{"compound": "InS", "system": "free-standing 2D crystal, two layers, turned 180°, S over a hollow", "method": "PBE+D3(BJ)", "computed min. direct gap [eV]": 1.361}
{"compound": "VTe2", "system": "free-standing 2D crystal, two layers, parallel, Te over V", "method": "PBE+D3(BJ)", "DOS near EF (about ±0.2 eV) [states/eV per atom]": 0.638, "spin polarization near the Fermi level [%]": -9.23, "largest single-site spin moment (m_max) [μB]": 0.721, "binding energy per unit area between the two layers [J m-2]": 0.585}